Calculated properties

According to r²SCAN+U, VCoO$_4$ [Cmcm] has an average Co vibrational frequency ω$_{av}$ of 329 cm-1, an average V vibrational frequency ω$_{av}$ of 412 cm-1 and an average O vibrational frequency ω$_{av}$ of 493 cm-1.

At the r²SCAN level, Sc5Te3 [P63/mcm] shows a vibrational free energy F$_{vib}$ at T = 50 K of 28 meV per atom, a vibrational free energy F$_{vib}$ at T = 100 K of 25 meV per atom, a vibrational free energy F$_{vib}$ at T = 200 K of 5 meV per atom, a vibrational free energy F$_{vib}$ at T = 298 K of -26 meV per atom, a vibrational free energy F$_{vib}$ at T = 600 K of -165 meV per atom and a vibrational free energy F$_{vib}$ at T = 1000 K of -408 meV per atom.

According to r²SCAN and r²SCAN+rVV10, AgCuAl$_2$Te$_4$ [I$\bar{4}$2m] (remark: signs depend on the cell's orientation) has a lattice-mediated part of the Pockels coefficient r$_{63}$ of -0.10 pm/V and a lattice-mediated part of the Pockels coefficient r$_{41}$ of 0.00 pm/V.

At the r²SCAN level, Hf3GeO8 [P-43m] (remark: signs depend on the cell's orientation) shows an e14 coefficient of -0.82 C/m2.

At the r²SCAN level, Mn$_3$Sr$_2$Sb$_2$O$_2$ [I4/mmm] (evaluated at temperature T = 600 K) shows a 100 × F$_{cubic}$/F$_{harmonic}$ at classical thermal displacements of 28, a four-phonon scattering as a percentage of all scattering of heat-carrying phonons of 16 and a Wigner coherence term as a percentage of total κ$_L$ of 14.

At the r²SCAN level, CrB-type YGe [Cmcm] (evaluated at temperature T = 300 K) shows a heat-carrier mean free path (median) of 35 nm, a median group velocity v$_g$ of the heat carriers of 2.5 km/s and a median lifetime of heat-carrying phonons of 14 ps.

At the r²SCAN level, GaInBa$_2$O$_5$ [Imma] (evaluated at temperature T = 300 K) shows a lattice thermal conductivity along the a axis of 2.5 W/m-K, a lattice thermal conductivity along the b axis of 1.4 W/m-K and a lattice thermal conductivity along the c axis of 1.6 W/m-K.

At the r²SCAN+U level, Na4FeO4 [P-1] shows a formation energy of -1.61 eV per atom.